DFT results

Ta₃NiGe₂Si₂ (Pmm2) by DFT-PBEsol → calculated energy gap 0.00 eV